Calculated properties

SiO2(101) surface (α-cristobalite) bearing 4.9 OH/nm² as single silanols, reaction O-Hf(NEt2)3* + H2S → O-Hf(NEt2)2(SH)* + HNEt2 (co-reactant's ligand exchange; following O-H* + Hf(NEt2)4 → O-Hf(NEt2)3* + HNEt2; the grafted Hf is bonded to one O and one OH of the surface), slab model with a 1.63 nm² lateral cell
functional: r²SCAN+rVV10
Hf-S bond length of the newly formed bond in the product: 2.46 Å

bond scission of adsorbed CHCC that gives CH* and C2* on the Si-terminated (10-12) surface of TaSi2
functional: harmonic transition-state theory on rev-vdW-DF2
remark: this method missed its lab check on barriers
log10 of the reverse rate constant in s⁻¹ at 300 °C, per site at unit coverages: 4.0

dissociation of adsorbed CH4 into adsorbed CH3 and H on Mo(321)
functional: harmonic transition-state theory on RPBE//rev-vdW-DF2
remark: the reactant is unbound in this method, so this means little
200 °C forward rate constant, log10(k/s⁻¹): 5.9
300 °C forward rate constant, log10(k/s⁻¹): 6.9
400 °C forward rate constant, log10(k/s⁻¹): 7.6

Si–F bond cleavage in Si(OH)2F-F by OH⁻ in aqueous solution, associative pathway, 3 additional explicit waters, etchant concentration 1 mol/L
functional: ωB97M-V/C-PCM//B3LYP-D4
remark: this method missed its lab check
G_rel of the reactant complex (RC) at 25 °C, with the infinitely separated reactants set to zero: -42.0 kJ mol⁻¹
free energy of TS1 (Si–O formation with H transfer) relative to the isolated reactants at 25 °C: 9.4 kJ mol⁻¹
free energy of the adduct intermediate relative to the isolated reactants at 25 °C: -60.6 kJ mol⁻¹
G(TS2) − G(separated reactants) for the Si–F bond-breaking step at 25 °C: -38.9 kJ mol⁻¹
Gibbs free energy change from the separated reactants to the product complex at 25 °C: -58.9 kJ mol⁻¹

Hf(NMe2)4 adsorbed on bare amorphous InGaZnO4, adsorbed without dissociation, 0.86/nm²
functional: ωB97M-V//r²SCAN+rVV10
remark: not checked against measurements; partly dissociated, with a bond stretched by over 18%; one small patch, and a learned potential made the glass
adsorption energy, negative when adsorption is favourable: -4.64 eV

polar Pca2₁ Hf0.5Zr0.5O2 containing Ba on 6.25% of cation sites together with compensating O-site vacancies on 3.12% of O sites, (001) epitaxial film, +2% biaxial strain, alloy modeled by one Hf15Zr15Ba2O62 SQS
functional: r²SCAN+rVV10
volume per cation: 35.13 Å³
mean polar off-site displacement of the anion sublattice from fluorite: 0.265 Å
mean of the two in-plane normal stresses (positive in tension): 7.0 GPa

zinc-blende Si0.5Ge0.5, Br_i migration, an ordered alloy, path: the lowest for long-range travel, charge +1
functional: DD-r²SCAN
remark: an unconfirmed saddle; not checked against measurements
migration energy ΔEm: 1.66 eV

dissociative ionization of gaseous GaF(NH2) to GaF⁺ + NH2 + 2e⁻ by electron impact
functional: r²SCAN-D4//ωB97X-D3(BJ)
remark: not checked against measurements
thermochemical threshold Eth(0 K): 11.74 eV

bare (111) face of copper, reaction [C2H2N3]* + HfCl4 → Cl* + [C2H2N3]HfCl3* at a full inhibitor layer of 1,2,4-triazole (bound by triazole → C2H2N3* + ½ H2; 5.4 per nm²), surface cell area 1.48 nm², p = 10 Pa
functional: transition-state theory on rev-vdW-DF2//r²SCAN+rVV10
remark: not checked against measurements; from a constrained structure, not a true saddle; the top may be a constrained point on the way into the layer; with estimated vibrations
log10 of the first-order rate constant for reaction of the adsorbed species, in s⁻¹, at 250 °C: 1.2

atomic H on the W(110) surface, 1.8 H atoms/nm², most stable site
functional: rev-vdW-DF2
largest atomic displacement in the host lattice: 0.03 Å
energy penalty for host lattice deformation: 0.02 eV

step with initial state cyclo[C(CH(CH2)(CH3))CHCC(CH3)(O)CHCH]* and final state cyclo[C(CH(CH2)2)CHCC(CH3)(O)CHCH]* + H* on Ru (10-15)
functional: r²SCAN+rVV10//rev-vdW-DF2
remark: not checked against measurements
reaction energy for separately adsorbed reactants and products: -0.05 eV

B_Al at the 180° domain wall parallel to (11-20) in hexagonal wurtzite AlN, inversion domain boundary of armchair type, q = 0, areal defect density 1/(107 Å²)
functional: LDA on r²SCAN+rVV10 geometries
remark: not checked against measurements
E_bind (defect–wall, positive when attractive): 0.191 eV
abs(ΔE) between the two domains: 0.001 eV